First-principles data

PBEsol predicts that the (010) surface of PtInSn (Pmmn) (6.8 Å film) has a D(E) averaged from about 0.2 eV below to about 0.2 eV above E$_{F}$ of 0.472 states/eV per atom.

r²SCAN+rVV10 predicts that an ultrathin sheet of Ti$_{2}$Te$_{2}$P (R-3m) (1 monolayer) has a D(E) averaged from about 0.2 eV below to about 0.2 eV above E$_{F}$ of 0.404 states/eV per atom.

PBE gives a (111) slab of auricupride (Cu$_{3}$Au) (4.4 Å slab) (remark: doubtful) a D(E) averaged from about 0.2 eV below to about 0.2 eV above E$_{F}$ of 0.324 states/eV per atom.

WC gives a (111)-oriented L12 Zr$_{3}$Al surface (5.1 Å slab) a D(E) averaged from about 0.2 eV below to about 0.2 eV above E$_{F}$ of 1.983 states/eV per atom.

WC predicts that a (100)-oriented KNi$_{2}$Se$_{2}$ surface (I4/mmm) (7.7 Å slab) has a D(E) averaged from about 0.2 eV below to about 0.2 eV above E$_{F}$ of 1.092 states/eV per atom.

PBEsol gives MgSnAs$_{2}$ (R3m) (remark: doubtful) a D(E) averaged from about 0.2 eV below to about 0.2 eV above E$_{F}$ of 0.073 states/eV per atom.

PBE predicts that the (100) surface of RuCoSi2 (P21) (4.6 Å film) has a D(E) averaged from about 0.2 eV below to about 0.2 eV above E$_{F}$ of 0.940 states/eV per atom, a spin polarisation of the electronic states near the Fermi level of -18.62 % and a highest spin moment of any atom of 0.229 μB.

PBEsol gives a (110)-oriented MoGeSi surface (I4mm) (11.5 Å slab) a D(E) averaged from about 0.2 eV below to about 0.2 eV above E$_{F}$ of 0.537 states/eV per atom.